{"formula": "Au₅Cu", "sg": "P6̄2m, #189", "xc": "DFT (LDA)", "energy of formation [eV per atom]": 0.02}